Simulation summary

α-Tb2S3, Ho at the Tb position (Ho(Tb)), site 4c at 0.01 0.25 0.19, in the growth that favours it most by r2SCAN with HSE06 band edges → ΔHf (EF = E_VBM + Eg/2) 0.04 eV
Cu2Mg2Ca3As4 [P-3m1], (0001) face, top layer Mg, then As by r2SCAN → surface relaxation Δz of the outer Mg atoms (relative to the slab center, outward positive) -0.12 angstrom
Zn2CdMgTe4 [I-42m], Li at the Cd position (Li(Cd)), in the growth that favours it most by r2SCAN+rVV10 with HSE06 band edges (remark: further charges may be stable) → ΔHf (EF = E_VBM + Eg/2) 0.05 eV
groatite (NaCaMn2H2P3O12), (1 1 0) face, top layer O, then O and MnH2O by r2SCAN+U → sphere-integrated magnetisation of the outermost manganese atoms 4.12 μ_B
Sc5Ge1.5Ga1.5 [P63/mcm], random alloy by r2SCAN → formation energy per atom -0.76 eV/atom
CrI3 [R-3] by r2SCAN+U+rVV10 → net magnetic moment of the monolayer 3 μB per formula unit, layer thickness z_max − z_min from atomic coordinates 3.15 angstrom, layer strain upon isolation from the bulk 0.0 %, layer-to-layer distance in the crystal 6.64 angstrom, nearest atom-pair distance across the interlayer gap 4.16 angstrom
α-Al4SiC4, P at the Si position (P(Si)) by r2SCAN with HSE06 band edges → (+/0) level relative to the valence band maximum 1.91 eV, (+/0) level's depth below the conduction band minimum 0.02 eV
Sr3BaO4 [Cmmm], Li at the Sr position (Li(Sr)), site 4f at 0.25 0.25 0.5 by r2SCAN with HSE06 band edges → (0/−) level relative to the valence band maximum 0.71 eV, (0/−) level's depth below the conduction band minimum 3.46 eV
Rb2SrThS4 [P2/m], Rb vacancy, site 1a at 0 0 0 by DD-RSH-CAM (remark: further charges may be stable) → (+/−) level relative to the valence band maximum 0.72 eV, (+/−) level's depth below the conduction band minimum 3.32 eV
monoclinic ZrO2 [P21/c], Si on Zr's site next to Y on Zr's site by HSE06 (remark: some electrons of Si_Zr–Y_Zr(-3) may be the host's own; shallow levels aren't counted) → most negative thermodynamically stable charge state -3 e
MgCu4Sn-type Ni4MgLa, (1 1 1) face, top layer half a layer of Ni, then La and, on the other side, top layer half a layer of Ni, then Mg by r2SCAN → average surface energy of the two slab faces 1.55 J/m^2, average isotropic surface stress (positive = tensile) 2.7 N/m
C14H6K2O18Tb2 [P-1], C-site vacancy (V(C)), site 2i at 0.47 0.66 0.96 by r2SCAN+rVV10 with HSE06 band edges (remark: further charges may be stable; 4f levels left out) → (+/0) level relative to the valence band maximum 0.99 eV, (+/0) level's depth below the conduction band minimum 3.54 eV